{"formula": "rhombohedral Al2NP", "sg": "R3m", "case": "neutral vacant P site (Va_P), 28-atom cell", "xc": "PBEsol", "mean outward displacement of first-shell atoms from the defect site [Å]": -0.230, "maximum host-atom displacement [Å]": 0.362}
{"formula": "cubic MgTe", "sg": "F-43m", "case": "neutral vacant Te site (Va_Te), 32-atom cell", "xc": "LDA", "mean outward displacement of first-shell atoms from the defect site [Å]": -0.408, "maximum host-atom displacement [Å]": 0.408}
{"formula": "trigonal Ca2Mg4AsBi3", "sg": "P3m1", "case": "neutral vacant Bi site (Va_Bi) (site 3 of 3), 30-atom cell", "xc": "r2SCAN", "mean outward displacement of first-shell atoms from the defect site [Å]": -0.111, "maximum host-atom displacement [Å]": 0.348}
{"formula": "trigonal Co2Al", "sg": "P-3m1", "case": "neutral vacant Co site (Va_Co) (next to 8 Co), 36-atom cell", "xc": "PBEsol", "mean outward displacement of first-shell atoms from the defect site [Å]": 0.003, "maximum host-atom displacement [Å]": 0.021}